Computed values

r2SCAN+rVV10 run on rock-salt BaO (Fm-3m) finished: binding energy of the lowest excitonic state corrected for screening by lattice polarisation = 0.0375 eV, phonon-screened radius of the lowest exciton = 7.9 Å, relative lowering of the binding energy Eb of the lowest-lying exciton, direct or indirect, by lattice polarization = 87 %, phonon energy ħω below which 90% of the lattice screening arises = 51 meV